Computed values

Ni4Si [I4/m], (110) surface, 7.7 Å film by r²SCAN => surface energy σ 2.66 J m-2
triclinic CrSi4P4 [P1] by MS-PBEl => DOS near EF (about ±0.4 eV) 0.181 states/eV per atom, spin polarization around the Fermi energy -98.95 %, maximum site-projected spin moment 2.132 μB